Calculated properties

At the RPBE level, Pt on Ni's site in NiAl (space group Pm-3m) (remark: not checked against measurements) shows a formation energy relative to that of Pt's most stable site (extreme Ni-rich limit, where a native defect costs no energy) of 0.00 eV, a formation energy relative to that of Pt's most stable site (extreme Al-rich limit, where a native defect costs no energy) of 0.00 eV and a formation energy relative to that of Pt's most stable site (chemical potentials midway between their two extremes) of 0.00 eV. According to DFT-PBEsol, Pt on Co's site in CoSi (space group P213) (remark: not checked against measurements) has a formation energy relative to that of Pt's most stable site (extreme Co-rich limit, where a native defect costs no energy) of 0.48 eV, a formation energy relative to that of Pt's most stable site (extreme Si-rich limit, where a native defect costs no energy) of 0.00 eV and a formation energy relative to that of Pt's most stable site (chemical potentials midway between their two extremes) of 0.00 eV.